First-principles data

Crystal; Space group; Case; Functional; Remark; Calculated band-gap energy [eV]; measured
NbCoNiAl; F-43m; at p = 3 GPa; r2SCAN; -; 0.00; -
Na₂HgSe₂; I4/mmm; -; DD-RSH-CAM; -; 2.84; -
Hf₅S₃Se₅Te₂; P3m1; under biaxial strain of +4.5% in the (0001) plane; rVV10; doubtful: the gap is so narrow that the bands may be crossed or inverted; 0.08; -
Ba3Al4O9; R-3m; -; evGW0@r2SCAN; -; 6.07; -
Be₃Cd₃S₅Se; P3m1; -; PBE0; -; 3.09; -
Fe3ZnC; Pm-3m; -; HISS; -; 0.00; -
ScInW₂O₈; P-3m1; -; CAM-B3LYP; -; 7.45; -
Ga₂PN; P4/mmm; -; OFR2; -; 0.00; -
Hf₂S₃Se; Pm; -; DSH; -; 1.77; -
Ca₂SSe; R-3m; under biaxial strain of -0.75% in the (0001) plane; HSE06; -; 3.06; -
silicon dioxide; P6₃22; uniaxial [0001] strain of +0.8%; HSE06; -; 7.29; unstrained SiO2 (α-quartz, P3121): band gap = 8.9 eV
LuScAu₂O₆; P2/m; -; r2SCAN+SOC; -; 0.36; -
Ba2AuCu; R3m; -; LDA; -; 0.00; -
Ta3NbAl4; Pm; -; HSE06; -; 0.00; -
CdB₂GeO₆; R-3; -; HISS; -; 6.56; -
In₃GaS₄Te₂; P1; -; HSE06; -; 2.25; -
Sc₂H₂IBr₃; P3m1; -; HISS; -; 3.35; -
Li₃AgSr₄As₄; I-42m; -; PBE0; -; 1.85; -
HfSnO₄; Cmmm; at p = 3 GPa; LDA; -; 2.36; -
Mg4SSe3; Pm-3m; -1.5% uniaxial strain along [001], other dimensions held; PBEsol; -; 1.88; -
CsCP; R3m; -; TM; -; 2.96; -
Ga2AlP3; P3m1; -; r2SCAN0; -; 3.09; -
HfCo3Zn2; P4/mmm; on the lattice of VCo3Zn2; PBEsol; -; 0.00; -
Ag5Al; P4/mmm; +0.75% uniaxial strain along [100]; v2-sregTM; -; 0.00; -
Mg₄ZnCdO₆; C2/m; -; N12; -; 2.68; -
PtPdS₄; P2₁/c; at the lattice parameters of PtPdSe₄; TM; -; 0.00; -
CsMgZn₃Sb₃; Pmm2; -; r2SCAN; -; 0.00; -
SrPd; R-3m; -; HSE06; -; 0.00; -
Pb₂ZnSnSe₄; P2/m; at the lattice parameters of Pb₂CdSnSe₄; optPBE-vdW; -; 0.00; -
CsAu; Cmcm; -; HSE06; -; 0.35; CsAu (CsCl type, Pm-3m): optical gap = 2.6 eV (298 K)
Sr2ScNbO6; C2/m; -; SCAN0; -; 5.59; -
In2SnI4; C2/m; at 1 GPa; r2SCANh+SOC; -; 1.29; -